Calculated properties

- triclinic SbOCl$_2$ [P$\bar{1}$, triclinic]: r2SCAN+D4 formation enthalpy -0.95 eV/atom
- tetragonal Hf$_4$H$_7$ [P$\bar{4}$2m, tetragonal], spin polarisation off: DFT-r2SCAN formation enthalpy -0.53 eV/atom
- triclinic EuBO$_3$ [P$\bar{1}$, triclinic]: DFT-r2SCAN formation enthalpy -2.99 eV/atom
- cubic double perovskite Ba$_2$YBiO$_6$: r2SCAN+rVV10 formation enthalpy -2.74 eV/atom
- Rb8Mn4F19 [Pm-3m]: DFT-HSE06 formation enthalpy -2.86 eV/atom
- monoclinic NaSi$_2$BO$_6$ [C2, monoclinic]: DFT-r2SCAN formation enthalpy -2.66 eV/atom
- cubic Cr$_4$SiS$_8$ [F$\bar{4}$3m, cubic]: DFT-PBE formation enthalpy -0.68 eV/atom
- TiMoCu [P4/nmm]: DFT-r2SCAN formation enthalpy -0.16 eV/atom
- hexagonal TmPtCu$_3$In [P6$_3$/mmc, hexagonal]: DFT-r2SCAN formation enthalpy -0.41 eV/atom
- orthorhombic GdCoC$_2$ [Amm2, orthorhombic]: DFT-r2SCAN formation enthalpy -0.33 eV/atom
- rock-salt CrN [Fm-3m]: DFT-r2SCAN formation enthalpy -0.86 eV/atom [measured: formation enthalpy -117.2 kJ/mol (298 K)]
- rhombohedral MgCdRe$_3$N$_6$ [R3, rhombohedral]: DFT-r2SCAN formation enthalpy -0.21 eV/atom
- orthorhombic W$_2$CoOsB$_2$ [Pmc2$_1$, orthorhombic]: DFT-r2SCAN formation enthalpy -0.21 eV/atom
- monoclinic Na$_2$RuNbO$_6$ [C2/m, monoclinic]: r2SCAN+rVV10 formation enthalpy -2.10 eV/atom
- monoclinic CsLiCl$_2$ [C2/c, monoclinic]: DFT-PBE formation enthalpy -1.95 eV/atom
- Mg8O7(OH)2 [C2/m]: r2SCAN+rVV10 formation enthalpy -2.69 eV/atom